DFT results

GGA-PBEsol gives Si at the Ga position in Hf3GaN2 in P63/mmc, #194 (25% Si substitution) a DOS near E_F (about ±0.4 eV) of 0.337 states/eV per atom.
r2SCAN+D4 predicts that Ba4SbBiO in I4mm has an atomic volume of 37 A^3/atom.
HISS gives Zr substituting for Pd in PdAl in P213 (1 in 16) a DOS near E_F (about ±0.4 eV) of 0.186 states/eV per atom.
HSE12 predicts that LiSrBi in P4/nmm, #129 has a single-crystal elastic constant C44 of 25.24 GPa, a ν (Hill average) of 0.207, a polycrystalline longitudinal elastic wave velocity v_l of 3.315 km/s, an aggregate shear-wave velocity V_S of 2.015 km/s and a Θ_D (elastic) of 215.2 K.
HISS predicts that the (100) surface of AgZn2GaO4 in I-42m (7.2 Å film) has an electron affinity of 5.5 eV.
PET-OMat-S (machine-learned potential) gives Si at the Bi position in BiRhF6 in R-3, #148 (substitution level 1/4) a substitution energy E_sub of -1.3 eV.
r²SCAN predicts that the neutral Se vacancy (6-fold site) in SrCaMnSe3 in Cmcm, #63 (36 atoms per supercell) (remark: not the ground state) has a calculated largest energy gap near the Fermi level of 0.926 eV and a calculated HOMO-LUMO energy gap ΔE_HL of 0.926 eV.
HSE predicts that Mg3PtPd2Zn3 in P-62m has a DOS near E_F (about ±0.4 eV) of 0.287 states/eV per atom.
r²SCAN predicts that a film, in (100) orientation, of HfPd2Cu (~8 Å thick ({110} of the parent tetragonal lattice), outermost Cu replaced by Au) has a work function of 4.4 eV.
SevenNet-0 (machine-learned potential) predicts that Li2MgSnSe4 in Pc, #7 has a K_0 of 27 GPa.
r2SCAN+rVV10 predicts that a neutral Ni antisite on the As site (5-fold site) in Y2Ni4CuAs3 in P-4m2, #115 (30-atom cell, chemical potentials of the pure elements) has a formation energy E_f of 2.9 eV.
r2SCAN+rVV10 predicts that the neutral La vacancy (14-fold site) in La2O in P4/mmm, #123 (24 atoms per supercell) has a DOS near E_F (about ±0.4 eV) of 0.863 states/eV per atom.
GGA-PBEsol predicts that Te at the S position in monazite-type calcium sulphate (substitution level 1/4) has a substitution energy E_sub of 3.9 eV.
rVV10 gives a neutral Mn interstitial in Ti2MnTe6 in P-3m1 (36-atom cell, from the pure elements) a formation energy E_f of 0.4 eV.
r²SCAN gives a film, in (101) orientation, of Mg2PdSn2 (ca. 9 Å thick, in the ordered crystal's own setting) a work function of 3.8 eV.
r²SCAN predicts that Bi at the W position in hP12-tungsten diboride (25% Bi substitution) has an average distance from the impurity site to the 10 nearest atoms of 3.048 Å and a lattice volume change on a per-atom basis of 17.44 %.
SevenNet-l3i5 (machine-learned potential) predicts that GdBiO4 in P21/c, #14 has an enthalpy of formation of -2.0 eV/atom.
HSE predicts that a neutral S antisite on the Te site (site 3 of 4) in Sn3Ge4S3Te4 in Cm, #8 (42 atoms per supercell) has a calculated largest energy gap near the Fermi level of 0.683 eV and a calculated HOMO-LUMO energy gap ΔE_HL of 0.683 eV.
vdW-DF3-opt2 predicts that Ag2SiAs2 (110) in I-42d, #122 (14.4 Å thick) has an electron affinity of 4.2 eV.
HSE predicts that the (11-20) surface of Ca2BiSb in R3m (9.8 Å film) has an electron affinity of 3.8 eV.
SevenNet-0 (machine-learned potential) predicts that Ni at the Mn position in Mn3Co in P63/mmc, #194 (substitution level 1/18) has a substitution energy E_sub of 0.0 eV.
PET-OMat-S (machine-learned potential) gives Co2Ni2Cu3 in R3m, #160 an enthalpy of formation of 0.0 eV/atom.
PET-OMat-S (machine-learned potential) predicts that FeGa4In in I4/mcm, #140 has an atomic volume of 18 A^3/atom.
HSE gives P substituting for N (site 1 of 4) in InAl2N2As in Cm (1 in 12) a substitution energy E_sub of 0.3 eV.
r2SCAN-L predicts that a neutral Mo antisite on the Ta site (site 2 of 2) in ZrTa2MoS8 in Pmm2, #25 (24-atom cell, chemical potentials of the pure elements) (remark: doubtful: it includes the strain energy of another functional's geometry) has a formation energy E_f of 0.8 eV.
r²SCAN predicts that CuAu3 in P63/mmc, #194 has an enthalpy of formation of 0.0 eV/atom. In experiments on CuAu3 (phase not stated), the formation enthalpy is -16.1 kJ/mol (298 K).
HSE gives La3LuAl4O12 in Im-3m, #229 a D_calc of 7.038 g/cc, a mean nearest-neighbour (NN) spacing of 2.027 Å, an a of 7.493 Å, an average nearest-neighbor distance around La (CN = 12) of 2.659 Å and an average nearest-neighbor distance around Lu (CN = 12) of 2.621 Å.
PBEsol+D3(BJ) gives HgZn3Te4 (010) in Cm, #8 (6.5 Å thick) an ionisation energy of 5.2 eV.
PET-OMat-S (machine-learned potential) gives a neutral Co-on-Sn antisite (next to 2 Ag, 1 Au, 3 Co and 3 Sn) in Co2AuAgSn4 in P2/m (32-atom cell, from the pure elements) a formation energy E_f of 1.8 eV.
GGA-PBEsol predicts that YRuCo2Ga4 (10-10) in R-3m, #166 (3.5 Å thick) has a DOS near E_F (about ±0.2 eV) of 0.885 states/eV per atom, a spin polarisation near the Fermi level of -33.97 % and a largest single-site spin moment (m_max) of 1.230 μ_B.
TM gives Ag at the Cu position in Pt7Cu2 in P-31m, #162 (substitution level 1/6) a DOS near E_F (about ±0.4 eV) of 1.087 states/eV per atom.
r2SCAN+D3(BJ) predicts that HfSn2S2TeSe3 in Cm, #8 (remark: doubtful: it includes the strain energy of another functional's geometry) has an enthalpy of formation of -0.8 eV/atom.